DFT results

r2SCAN run on InGa3Al2As6 [P3m1], +1% biaxial strain in the (11-20) plane finished: reciprocal of the direction-averaged inverse hole effective mass = 0.203 m_e, strain-induced change in total energy = 2.139 meV per atom, avg. in-plane stress (+ = tension) = 1.496 GPa